Calculated properties

Formula & Space group & Case & Functional & Remark & Result \\
\hline
NbAg₃ & P4/nmm & -1% uniaxial strain parallel to [001] & r2SCAN & - & ⟨ε⊥⟩ 0.316 % \\
Cd₄SnSe₅ & I4/mmm & +0.75% uniaxial strain parallel to [110] & BEEF-vdW & - & DOS within ~0.2 eV of EF 0.154 states/eV per atom; strain energy 0.225 meV per atom; axial stress under uniaxial loading (tensile positive) 0.519 GPa \\
ZrTa₃C₂ & C2/m & - & r2SCAN & - & mean bond length between the Zr site and its 3 nearest neighbours 2.266 angstrom \\
beta-molybdenum digermanide & I4/mmm & +0.8% uniaxial strain parallel to [110] & PBEsol+DMFT & - & highest long-lived on-site d-electron moment in the paramagnetic (PM) phase 0.000 Bohr magnetons; largest instantaneous d-shell magnetic moment 1.714 Bohr magnetons; QP mass enhancement 1.071 \\
Ba₂SrI₆ & P-62m & +1.6% uniaxial strain parallel to [11-20] & r2SCAN & - & strain energy 0.699 meV per atom; axial stress under uniaxial loading (tensile positive) 0.349 GPa \\
GaSiO₃ & P-31m & [1-100]–[0001] shear strain: +1.5% & LAK & doubtful: the cell may not be fully relaxed & mh* (harmonic average over directions) 0.615 m₀; strain energy 0.193 meV per atom; shear component of the stress tensor 0.508 GPa \\
Sc₃Ti₃P₂As₃Sb & Cm & - & r2SCAN & doubtful: it includes the strain energy of another functional's geometry & formation enthalpy -1.21 eV/atom \\
W₄Te₇S & Pm & ε_biax = +1.5% in the (001) plane, all other strains zero & optB88-vdW & - & calculated energy band gap 0.00 eV \\
Au2MgSiS3Se & Cm & - & HSE06 & - & strong-absorption edge at α = 10 × 10⁴ cm⁻¹ 3.227 eV; reflectance at 589 nm 20.38 %; n at 589 nm 2.646; extinction coefficient at 589 nm 0.000; n at 193 nm 2.231; extinction coefficient at 193 nm 1.457 \\
Ni₂Fe₃Co₂ & Imm2 & - & HSE06 & - & calculated energy band gap 0.00 eV \\
Cs₂TcF₆ & P-3m1 & [1-100]–[0001] shear strain: +2.25% & PBEsol & doubtful: the average over energy may be far from the value at the Fermi level itself, and can even change the other way & DOS within ~0.2 eV of EF 1.816 states/eV per atom \\
La₄Sc₄Ge₄CN & Cmmm & - & PBEsol & - & volume per atom 21.9 Å3/atom \\
Pb5STe4 & R-3m & +2.25% biaxial strain in the (11-20) plane, other dimensions held & r2SCAN & - & mean nearest-neighbour (NN) spacing 3.221 angstrom; minimum first-shell coordination distance d_min of S 3.070 angstrom; longest S–X distance (X = first-shell neighbor) 3.155 angstrom \\
Ag4Ge2S4TeSe & Cm & +2% biaxial strain in the (001) plane & AM05 & - & mh* (harmonic average over directions) 0.197 m₀ \\
La2AlSi & Amm2 & - & optB88-vdW & without LO-TO splitting & highest Γ-point phonon frequency 312 cm-1 \\
KLaCl₄ & P4/mmm & - & PET-MAD-S 1.6 (machine-learned potential) & - & elastic modulus C44 8.61 GPa; Poisson's ratio (Hill) 0.294; polycrystalline longitudinal elastic wave velocity vl 4.002 km s⁻¹; transverse elastic wave velocity in the polycrystal 2.161 km s⁻¹; elastic-constant Debye temperature TD 233.2 K \\